| crystal | case | functional | remark | result |
|---|---|---|---|---|
| interstitial H near the interface of amorphous ZrO2 on amorphous Al2O3 | 0.3 Å into the amorphous Al2O3 from interface 2, bonded to 1 O at charge +1, bonded to 2 Zr at charge -1, Fermi level at the VBM of amorphous ZrO2, against H2 molecules | HISS | one site in one model; the H stays a proton, with its electrons on the stack's own atoms; not checked against measurements | defect formation energy in charge state 0 1.78 eV |
| (Te_S–V_S) pair, both in one S plane, in free-standing trigonal-prismatic (2H) monolayer WS2 | - | rev-vdW-DF2 | not checked against measurements | pairing energy (positive if bound) for neutral pair from neutral constituents 0.05 eV |